Calculated properties

* GaAlAsSb (space group P3m1): DFT (LDA) volume 25 Å^3/atom
* HgGaTe2 (space group R-3m): RPBE (remark: doubtful) electronic density of states near the Fermi level (within about 0.2 eV) 0.203 states/eV per atom
* ErNbMo4 (space group F-43m), +2% uniaxial strain along [110]: DFT-PBEsol volume 18 Å^3/atom
* ordered Cd0.5Mg0.5S (space group R3m), +1% biaxial strain in the (0001) plane: DFT-PBE ΔE vs. the undeformed cell 1.428 meV per atom, mean in-plane stress (negative in compression) 0.960 GPa